Calculated properties

- molybdenum in Im$\bar{3}$m, no. 229, Cl–Cl solute pair (both atoms on Mo lattice sites), 108-site cell, d = 4.46 Å (sites 4.46 Å apart), no host neighbours in common: RPBE on rescaled r2SCAN geometries (remark: the same calculation in r2SCAN missed its lab check on indium's pairs in Cu and Ag; may not be converged with the k-mesh) binding energy (positive if they attract) 0.008 eV
- copper in Fm$\bar{3}$m, no. 225, pair of substitutional Zn and F atoms on the Cu sublattice, 2.64 Å pair in a 108-site cell, parent sites 2.53 Å apart, 2 host atoms common to both first shells: r²SCAN (remark: this method missed its lab check on indium's pairs in Cu and Ag) binding energy (positive if they attract) 0.086 eV
- Ru in P63/mmc, Al-P pair (Al on Ru's site and P on Ru's site), 96-site supercell, 5.00 Å apart, on lattice sites 5.06 Å apart, sharing 1 host neighbour: r²SCAN (remark: this method missed its lab check on indium's pairs in Cu and Ag; the interaction reaches far, so further shells and periodic images may matter) binding energy (positive if they attract) 0.099 eV